Calculated properties

compound, space group, method, remark, ΔE_mix vs. C2/m In₂GaTe₃ and C2/m Al₂GaTe₃ [meV atom⁻¹]
aluminum indium gallium telluride AlInGaTe₃, No. 12, LDA, doubtful: the cell and its end members may not have kept one structure, 4.844